formula & symmetry & method & result \\
\hline
TaNb$_{2}$W & #123 & r2SCAN meta-GGA & mean Ta Bader volume 18.5 Å3; mean Nb Bader volume 15.7 Å3; mean W Bader volume 19.8 Å3 \\
Zr$_{2}$S$_{3}$ & #148 & r2SCAN meta-GGA & N(E$_{F}$) 0.40 per eV per atom \\